Simulation summary

compound & system & theory & remark & reaction enthalpy at 298 K [kJ/mol] \\
\hline
vapor-phase conversion of HfHF$_{3}$ and AlH$_{3}$ into HfH$_{2}$F$_{2}$ and AlH$_{2}$F by exchange of ligands & - & r2SCAN-D4//ωB97X-D3(BJ) & not checked against measurements & 47.0 \\
gas-phase abstraction Rh(MeCp)(chd) + F → Rh(cyclo[C(CH2)CHCHCHCH])(chd) + HF & chd: 1,3-cyclohexadiene & PBE0-D3(BJ)//ωB97X-D3(BJ) & the same calculation in ωB97M-V missed its lab check on transition metals' reaction enthalpies & -181.3 \\